CdGa10O16 (R3m), (10-11) surface by r2SCAN (remark: may be polar) → E_surf 1.22 J/m²